Task: estimate the HISS result for Cl interstitial in amorphous In-Zn-O (In:Zn = 2:1) (remark: a learned potential made the glass; not checked against measurements; a lower hop is often missed; one hop doesn't show how mobile it is).
Answer: site-to-site standard deviation of the lowest single-hop migration barrier of Cl in charge state -1 0.88 eV

Q: What does r²SCAN give for O_i in a-In-Ga-Zn-O (In:Ga:Zn = 5:1:6) (remark: a learned potential made the glass; not checked against measurements; it may sooner change its charge at most sites; a lower hop is often missed)?
A: The standard deviation over sites of the lowest single-hop barrier (charge 0, the O-O bond passes to another pair of O) is 0.31 eV.

Q: What does r²SCAN give for H_int in a-InGaSnZnO, In:Ga:Sn:Zn = 2:1:1:2 (remark: a learned potential made the glass; not checked against measurements)?
A: The σ of the lowest one-hop proton barrier to another O over sites, charge +1 is 0.23 eV.

Q: What does HSE06 (relaxed in HSE06) give for Cl on O's site in amorphous InGaZnO4 (cooled at 270 K/ps) (remark: a learned potential made the glass; not checked against measurements; a lower hop is often missed; one hop doesn't show how mobile it is; the sites that gave a value needn't be typical)?
A: The site-to-site standard deviation of the lowest single-hop migration barrier of Cl in charge state +1 is 0.75 eV.